Simulation summary

When the ordered Cd0.2Zn0.8Se(100) surface [I-4m2, #119] (4.0-Å-thick slab) is calculated with DFT (PBEsol), the ionization energy is 5.65 eV.
When the (111) facet of platinum (Pt) [Fm-3m, #225] (11.4-Å-thick slab) is calculated with DFT (PBEsol), the density of states within about 0.2 eV of the Fermi level is 1.997 states/eV per atom.
We ran revPBE+D3(BJ) on Sn3GeO8 [Immm] and found that its computed widest gap near the Fermi level is 1.068 eV and its computed gap between filled and empty levels is 1.068 eV.
We ran DFT (r2SCAN) on Ni_Fe (4-fold site) in Ag3 Co3 Fe2 [P4mm, #99] (dopant: Ni, 25%) and found that its density of states within about 0.4 eV of the Fermi level is 0.682 states/eV per atom, its spin polarisation near the Fermi level is -60.21 %, its net spin moment of the cell is 20.53 μB and its largest spin moment on one atom is 3.120 μB.
When the (110) surface of rock-salt BaSe [Fm-3m] (9.3 Å film) is calculated with SCAN, the ionization energy is 4.09 eV. Experimentally, BaSe (cubic, Fm-3m) has an ionisation energy of 4.7 eV (298 K, photoelectric threshold).
When the Cr1 Na1 Se2(11-20) surface [R-3m, #166] (5.7-Å-thick slab) is calculated with DFT (PBE), the mean distance to the nearest neighbour is 2.589 Å, the distance between the film's outermost nuclei is 4.278 Å and the shortest distance between two atoms is 2.430 Å.
When a neutral C vacancy (next to 3 Hf and 3 Ti) in Ti3Hf2C2N3 [R3m] (40-atom cell, from the pure elements) is calculated with PET-MAD-S 1.6 (machine-learned potential), the formation energy is 1.64 eV.
When BaSr3Zr2Sn2O12 [I4mm] is calculated with DFT (PBE) (remark: doubtful: it includes the strain energy of another functional's geometry), the energy of mixing from Ba2ZrSnO6 and Sr2ZrSnO6 in the P4/mmm structure is 0.711 meV/atom.